Simulation summary

formula & case & method & remark & segregation energy relative to the middle of the film (negative = favorable) [eV per Y] \\
\hline
substrate-free HfO$_{2}$ film with a thickness of 6 cation layers, cut parallel to the (100) plane of the polar Pca21 crystal & polar axis c, 1×2 cell, bare, doped with 1 Y for Hf and 1 interstitial H per 51 Å² cell, dopants in the outermost cation layer & LDA on r2SCAN+rVV10 geometries & the same calculation in r2SCAN+rVV10 missed its lab check; the doped film is only metastable; the doped film is only metastable with the dopants in the middle & -1.681 \\